compound & symmetry & case & method & remark & result \\
\hline
amorphous InGaZnO_x (In/Ga/Zn molar ratio 3/1/1) & - & O atom (neighbours Ga at 1.88 Å (which has 5 O), Zn at 1.95 Å (4 O), In at 2.11 Å (6 O); 2.21 Å from the defect) at an O vacancy (charge +2; the missing O was bonded to 1 In and 2 Ga; nearest metals Ga at 2.1 Å, Ga at 2.2 Å, In at 2.8 Å, In at 3.4 Å and In at 3.5 Å) & r2SCAN with half a core hole & such values missed their lab check; a learned potential made the glass & O K-edge XAS onset shift vs. the same atom in the defect-free structure 0.15 eV; shift of the intensity-weighted mean energy of the O K-edge absorption vs. the same atom with the defect absent -0.34 eV \\
third intermediate in the aqueous cleavage of the Si-Si bond of SiH(NH2)2-SiH3 (a cluster model of silicon-rich nitride) by HF & - & 3 further explicit waters, etchant at 1 mol/L, associative path; at this point: adduct & B3LYP-D4/C-PCM & - & Si–Si(leaving group) distance 2.416 Å \\
wurtzite aluminum nitride & #186 & Au replacing Al, charge +2, spin 1, about C3v symmetry, nucleus: N with 3 Al at 1.96 Å and 1 Au at 2.07 Å, 3.21 Å from the atom with the most spin & DD-PBE0 on HSE06 geometries & - & isotropic hyperfine parameter A$_{iso}$ of ¹⁴N 1.25 MHz; axial part b of the ¹⁴N hyperfine interaction (A∥ = a$_{iso}$ + 2b) -1.71 MHz; e²Qq/h (¹⁴N) 6.31 MHz; integrated spin magnetization in the atom's Voronoi volume 0.003 electrons \\
Pt(CH$_{3}$)(CO)$_{2}$* dissociation into Pt(CH$_{3}$)(CO)* and CO* on Pt(111) & - & - & rev-vdW-DF2 & - & TS Pt···C distance (bond cleavage) 2.59 Å; absolute value of the transition-state imaginary frequency, frozen slab 133 cm-1; net Bader charge of the adsorbate at the transition state -0.03 e; zero-point energy contribution to the forward activation barrier 0.00 eV \\
cobalt aluminide & #221 & interstitial P atom, PH$_{3}$ and H$_{2}$ partial pressures of 1 bar each, compound formation neglected & r2SCAN+rVV10 on rescaled r2SCAN geometries & not checked against measurements; run without spin, though r2SCAN would give the crystal moments; the small cell strains the interstitial, raising its energy & log₁₀ solubility of P (P/host atomic ratio) at 100 °C -82.1; log₁₀ solubility of P (P/host atomic ratio) at 400 °C -44.9; log₁₀ solubility of P (P/host atomic ratio) at 800 °C -27.5 \\
o-hafnium oxide & #29 & Ti replacing Hf, charge +1, spin 1/2, about C1 symmetry, nucleus: Hf with 7 O at 2.03 to 2.26 Å, 2.26 Å from the atom with the most spin & HSE & hardly checked against measurements for such a metal; a lower, rearranged state exists; the electron may be partly the host's own; the isotropic part lacks core polarization & isotropic hyperfine coupling constant of ¹⁷⁷Hf -8.50 MHz; axial part (A∥ − A$_{iso}$)/2 of the ¹⁷⁷Hf hyperfine tensor 0.37 MHz \\
aqueous-phase ligand substitution [Co(H$_{2}$O)$_{6}$]²⁺ + C$_{9}$H$_{6}$NO⁻ → [Co(C$_{9}$H$_{6}$NO)(H$_{2}$O)$_{4}$]⁺ + 2 H$_{2}$O & - & ligand, in any protonation state: 8-hydroxyquinolinate & PBE0-D3(BJ)/SMD//B3LYP-D4 with 12 explicit outer waters & the same calculation in ωB97M-V/SMD missed its lab check; the method's mean absolute error on like measurements is 3.3 log units & log K for binding at 25 °C 13.7 \\
protonolysis reaction YCl$_{3}$(g) + N$_{2}$H$_{4}$(g) → Y(NH$_{2}$NH)Cl$_{2}$(g) + HCl(g) & - & - & ωB97M-V//ωB97X-D3(BJ) & this method missed its lab check on transition metals' reaction enthalpies & reaction enthalpy ΔH$_{r}$ (298 K) 44.8 kJ mol⁻¹; ΔG$_{rxn}$ (100 °C, 1 bar) 49.2 kJ mol⁻¹; ΔG$_{rxn}$ (200 °C, 1 bar) 50.2 kJ mol⁻¹; ΔG$_{rxn}$ (300 °C, 1 bar) 51.0 kJ mol⁻¹; ΔG$_{rxn}$ (400 °C, 1 bar) 51.6 kJ mol⁻¹ \\
beta-silicon nitride & - & Ag replacing Si, charge 0, spin 3/2, about Cs symmetry, nucleus: Ag with 4 N at 1.97 to 2.05 Å, part of the defect, 1.97 Å from the atom with the most spin & PBEsol on HSE06 geometries & - & integrated spin magnetization in the atom's Voronoi volume 0.676 electrons \\
second intermediate in the aqueous cleavage of the Si-N bond of Si(NH2)(OH)2-NH2 (a cluster model of silicon nitride) by two HF & - & 3 further explicit waters, etchant at 1 mol/L, its parts already together, associative path; at this point: adduct & B3LYP-D4/C-PCM & - & Si–N distance to the leaving group 1.939 Å; d(Si–F) of the new bond 1.645 Å; ∠(new bond, bond to LG) 87 ° \\
(2×1) reconstruction of clean Si(001) & - & band of the antisymmetric deformation of GeH3 bonded to Ge (2 modes per cell) at the reacting site after the step GeH4(g) → GeH3* + H* (at neighbouring atoms of two dimers in one row (bare Si and bare Ge)), 2.4 nm² per periodic cell & GGA-PBEsol & not checked against measurements; the product may have lower forms & IR intensity per cell with the field normal to the surface 0.3 km/mol \\
reactant complex of the gas-phase protolysis Sc(Me-amd)Cp2 + HCl → Sc(Me-amd)CpCl + CpH & - & singlet; Me-amd: N,N'-dimethylacetamidinate & PW6B95-D3(BJ)//ωB97X-D3(BJ) & not checked against measurements & relative enthalpy ΔH at 298 K (isolated reactants taken as zero) -32.2 kJ mol⁻¹ \\
initially bare W(110), then modified (added F: 4.7 per nm²) & - & recoil ejection of F from the surface, kick along the outward normal to the F atom, which has 3 F-W bonds to the surface and lies 0.12 Å below the highest atom, 0.85 nm² cell at 0 K, one trajectory after a recoil of 5.452 eV & r2SCAN molecular dynamics & - & potential energy change ΔV at 7.45 fs along the trajectory 0.92 eV; potential energy change ΔV at 16 fs along the trajectory 2.27 eV; potential energy change ΔV at 24.5 fs along the trajectory 3.18 eV; potential energy change ΔV at 36.88 fs along the trajectory 3.90 eV; potential energy change ΔV at 51.63 fs along the trajectory 4.23 eV; potential energy change ΔV at 64.92 fs along the trajectory 4.35 eV \\
amorphous InGaZnO_x (In/Ga/Zn molar ratio 2/3/1) & - & In atom (bonded to 5 O; 3.97 Å from the defect) at an O vacancy holding one H (charge -1; as H on metal; the missing O was bonded to 2 In, 1 Ga and 1 Zn; nearest metals In at 1.7 Å, Zn at 2.2 Å, Ga at 2.3 Å, In at 3.1 Å and Ga at 3.4 Å) & r²SCAN & such values missed their lab check, which had only other elements; a learned potential made the glass; it may ionize in a larger cell; metals trap two of the electrons, and in HSE06 such forms are almost never as stable as charge +1; the sign means little, as η is near 1 & nuclear quadrupole interaction constant C_Q(¹¹⁵In) 219 MHz; quadrupole asymmetry parameter η 0.93 \\
AbC/CbA-stacked SnSSe over PtSe$_{2}$ (Se, Sn and S planes from the bottom up) & - & stacking written from the bottom layer up, anion sites capitalized, lattice mismatch fully accommodated by strain & DFT-LDA & not checked against measurements; rough, as the gap is nearly or fully closed & E − E(AbC AcB) 77.15 meV per unit cell; vertical separation between the closest atomic planes of neighboring layers 3.557 Å; out-of-plane potential difference (top minus bottom, in vacuum) -254.3 mV \\
the reaction SiH3CH3* → CH3* + SiH3* on Si-terminated PtSi(011) (axes b < a < c) precovered with 4.4 PF3 per nm² & - & 1.58 nm² cell & harmonic transition-state theory on optB88-vdW//rev-vdW-DF2 & the same calculation in rev-vdW-DF2 missed its lab check on clean surfaces' barriers; the layer rearranges into a lower form than its reference; an adsorbed state may be short-lived; counts from the reactant's rearranged layer; the search may have missed a lower arrangement of the layer & log10 of the reverse reaction rate per site in s⁻¹ at unit coverages and 300 °C -7.8 \\